{"formula": "orthorhombic CaLa3S4", "sg": "Cmmm", "xc": "r2SCAN", "plasma frequency [eV]": 3.96, "rms Fermi velocity [×10⁵ m/s]": 5.85, "resistivity times mean free path [×10⁻¹⁶ Ω m²]": 19.2, "lowest plasma frequency [eV]": 3.76, "highest plasma frequency [eV]": 4.28, "resistivity times mean free path along best axis [×10⁻¹⁶ Ω m²]": 17.3}
{"formula": "tetragonal Y2Cu4InGe3", "sg": "P-4m2", "xc": "r2SCAN", "states at the Fermi level [per eV per atom]": 0.29}